Computed values

Calculations on Rb2SnF6 (rubidium hexafluorostannate) (#147) ([0001], [1-100] shear strain component = +3.6%) with PBE yield a calculated smallest direct gap of 5.202 eV.

Calculations on GaAl2As2Sb (#44) with GW (G₀W₀@PBEsol) yield a calculated smallest direct gap of 1.620 eV.

Calculations on tetragonal barium titanium oxide with LDA yield a calculated smallest direct gap of 2.285 eV. Experiment gives it a smallest direct gap of 3.05 eV (298 K, optical absorption).

With GW (G₀W₀@PBEsol), we obtain for AuAlSe2 (Pmn21) (+2.4% uniaxial strain along [100]) a calculated smallest direct gap of 1.025 eV.